Computed values

Y3Zn2Ga9 (space group Immm) by r²SCAN → average Bader volume of Y 16.4 Å^3, average Bader volume of Zn 16.4 Å^3, average Bader volume of Ga 19.5 Å^3